First-principles data

We ran HSE06 on r2SCAN geometries on an O atom (bonded to 4 In; 3.46 Å from the defect) at interstitial H (charge +1; as a hydroxyl; nearest metals Zn at 2.4 Å, In at 2.6 Å, Ga at 2.6 Å, In at 2.8 Å and In at 3.1 Å) in amorphous In-Ga-Zn oxide (In:Ga:Zn = 5:1:3) (remark: such values missed their lab check; a learned potential made the glass) and found that its ¹⁷O quadrupole coupling constant (C_Q) is 2.65 MHz.

When an O atom (bonded to 1 In and 2 Ga; 3.03 Å from the defect) at interstitial H (charge +1; as a hydroxyl; nearest metals Zn at 2.4 Å, Zn at 2.6 Å, In at 2.7 Å, Ga at 3.0 Å and In at 3.0 Å) in a-InGaZnO4 obtained at a quenching rate of 270 K ps⁻¹ is calculated with r2SCAN meta-GGA (remark: such values missed their lab check; a learned potential made the glass; includes a lasting rearrangement of the glass), the ¹⁷O quadrupole coupling constant (C_Q) is 5.22 MHz and the asymmetry parameter η of the electric field gradient tensor is 0.59.

We ran r2SCAN meta-GGA on an O atom (bonded to 1 Ga and 3 Zn; 2.64 Å from the defect) at interstitial H (charge -1; as a hydroxyl; nearest metals Zn at 2.4 Å, Zn at 2.4 Å, Zn at 2.6 Å, Zn at 2.7 Å and In at 2.7 Å) in amorphous oxide with a metal composition of In:Ga:Zn = 1:3:6 (remark: such values missed their lab check; a learned potential made the glass; it may ionize in a larger cell; metals trap two of the electrons, and in HSE06 such forms are almost never as stable as charge +1) and found that its ¹⁷O quadrupole coupling constant (C_Q) is 2.09 MHz and its asymmetry parameter η of the electric field gradient tensor is 0.60.

When an O atom (bonded to 1 In, 1 Ga and 1 Zn at 1.85 to 2.17 Å) in amorphous In-Ga-Zn oxide (In:Ga:Zn = 1:3:2) (defect-free, quenched sample 7) is calculated with r2SCAN meta-GGA (remark: such values missed their lab check; a learned potential made the glass), the ¹⁷O quadrupole coupling constant (C_Q) is 3.38 MHz and the asymmetry parameter η of the electric field gradient tensor is 0.35.

We ran LAK on r2SCAN geometries on an O atom (bonded to 4 In at 2.06 to 2.32 Å) in non-crystalline In2O3 (pristine, quenched model 3) (remark: such values missed their lab check; a learned potential made the glass) and found that its ¹⁷O quadrupole coupling constant (C_Q) is -1.36 MHz.

We ran HSE06 on r2SCAN geometries on an O atom (bonded to 4 In; 2.74 Å from the defect) at an O vacancy (charge 0; the missing O was bonded to 3 In; nearest metals In at 2.0 Å, In at 2.1 Å, In at 2.3 Å, In at 2.9 Å and Zn at 3.2 Å) in amorphous oxide with a metal composition of In:Ga:Zn = 10:1:1 (remark: such values missed their lab check; a learned potential made the glass; it may ionize in a larger cell) and found that its ¹⁷O quadrupole coupling constant (C_Q) is 4.39 MHz.

We ran r2SCAN with semicore states on an O atom (bonded to 2 In and 1 Zn at 1.96 to 2.22 Å) in amorphous oxide with a metal composition of In:Ga:Zn = 3:1:2 (pristine, quenched model 6) (remark: such values missed their lab check; a learned potential made the glass; the sign means little, as η is near 1) and found that its ¹⁷O quadrupole coupling constant (C_Q) is 4.48 MHz.

When an O atom (bonded to 2 In and 1 Ga at 1.86 to 2.29 Å) in amorphous oxide with a metal composition of In:Ga:Zn = 2:3:1 (pristine, quenched model 1) is calculated with r2SCAN meta-GGA (remark: such values missed their lab check; a learned potential made the glass), the ¹⁷O quadrupole coupling constant (C_Q) is 4.92 MHz and the asymmetry parameter η of the electric field gradient tensor is 0.64.

When an O atom (bonded to 1 In, 1 Ga and 2 Zn; 3.79 Å from the defect) at interstitial H (charge +1; as a hydroxyl; nearest metals Zn at 2.6 Å, Ga at 2.7 Å, Zn at 2.8 Å, Zn at 2.8 Å and In at 2.9 Å) in amorphous oxide with a metal composition of In:Ga:Zn = 5:1:6 is calculated with HSE06 on r2SCAN geometries (remark: such values missed their lab check; a learned potential made the glass), the ¹⁷O quadrupole coupling constant (C_Q) is -1.93 MHz.

We ran LAK on r2SCAN geometries on an O atom (bonded to 1 In and 3 Zn; to 1 In and 2 Zn without the defect; 3.51 Å from the defect) at interstitial H (charge -1; as a hydroxyl; nearest metals Zn at 2.5 Å, Zn at 2.5 Å, In at 2.5 Å, Zn at 2.6 Å and Zn at 2.8 Å) in a-InZnO (In:Zn = 1:2) (remark: such values missed their lab check; a learned potential made the glass; metals trap two of the electrons, and in HSE06 such forms are almost never as stable as charge +1) and found that its ¹⁷O quadrupole coupling constant (C_Q) is 1.66 MHz.

We ran HSE06 on r2SCAN geometries on an O atom (bonded to 2 In and 1 Ga at 1.83 to 2.11 Å) in a-InGaO (In:Ga = 2:1) (pristine, quenched model 1) (remark: such values missed their lab check; a learned potential made the glass) and found that its ¹⁷O quadrupole coupling constant (C_Q) is 5.62 MHz.

When an O atom (bonded to 1 In and 2 Ga; 1.71 Å from the defect) at interstitial H (charge +1; as a hydroxyl; nearest metals Ga at 2.4 Å, Ga at 2.5 Å, Ga at 2.6 Å, Ga at 2.6 Å and In at 2.7 Å) in amorphous oxide with a metal composition of In:Ga:Zn = 1:4:1 is calculated with r2SCAN meta-GGA (remark: such values missed their lab check; a learned potential made the glass), the ¹⁷O quadrupole coupling constant (C_Q) is 4.61 MHz and the asymmetry parameter η of the electric field gradient tensor is 0.67.